{"formula": "Tb2SeS", "sg": "R3m, No. 160", "xc": "r2SCAN meta-GGA", "energy of formation [eV per atom]": -2.19}
{"formula": "ScMo2O6", "sg": "P2_1, No. 4", "xc": "r²SCAN+U", "energy of formation [eV per atom]": -2.53}
{"formula": "Ca5Si2N6", "sg": "C2/c, No. 15", "xc": "r2SCAN meta-GGA", "energy of formation [eV per atom]": -1.35}
{"formula": "BaSr2Au2", "sg": "P2_1/m, No. 11", "xc": "r2SCAN meta-GGA", "energy of formation [eV per atom]": -0.66}